DFT results

With PET-OMat-S (machine-learned potential), we obtain for AlIn4PAs4 (#44) a θD from the mean sound velocity of 265.0 K. With GGA-PBEsol, we obtain for Ga2In5Sb7 (#160) a θD from the mean sound velocity of 205.5 K. With GGA-PBEsol, we obtain for YRhAu2 (I4/mmm) a θD from the mean sound velocity of 262.9 K. Calculations on La2InGa (P4/mmm) with HSE06 hybrid DFT yield a θD from the mean sound velocity of 222.1 K. Calculations on Be2Cd2SeS3 (Pm) with GGA-PBEsol yield a θD from the mean sound velocity of 328.0 K. Calculations on Ti6C3N2 (#12) with GGA-PBEsol yield a θD from the mean sound velocity of 875.2 K. With MACE-MPA-0 (machine-learned potential), we obtain for V3Nb3Hf2S12 (#1) a θD from the mean sound velocity of 297.0 K. With GGA-PBEsol, we obtain for Al5P2As2Sb (#119) a θD from the mean sound velocity of 393.6 K. With GGA-PBEsol, we obtain for ordered Sc0.2Ga0.8N (#119) a θD from the mean sound velocity of 537.9 K. With GGA-PBEsol, we obtain for PbPt2Zr2Si (#160) a θD from the mean sound velocity of 291.6 K. Calculations on BeCdZnMgSe4 (#82) with GGA-PBEsol yield a θD from the mean sound velocity of 264.5 K. Calculations on Ga2Al2P2NSb (#25) with HSE06 hybrid DFT yield a θD from the mean sound velocity of 429.8 K. Calculations on Mg5NiO6 (C2/m) with GGA-PBEsol yield a θD from the mean sound velocity of 843.5 K. Calculations on Pt3MgO6 (#65) with r2SCAN meta-GGA yield a θD from the mean sound velocity of 404.2 K. With PET-MAD-S 1.6 (machine-learned potential), we obtain for In6P5Sb (#21) a θD from the mean sound velocity of 263.4 K. Calculations on In2K2As2O (#12) with SevenNet-l3i5+D3(BJ) (machine-learned potential) yield a θD from the mean sound velocity of 190.6 K.